Computed values

crystal; space group; case; theory; average outward breathing displacement of the defect's nearest neighbours [Å]; largest displacement magnitude among host-lattice atoms [Å]
Pd-Au-Ag compound PdAu12Ag3; P4/mmm; V_Au (q = 0) defect (site 4 of 5), 32-atom cell; DFT (r2SCAN); -0.041; 0.093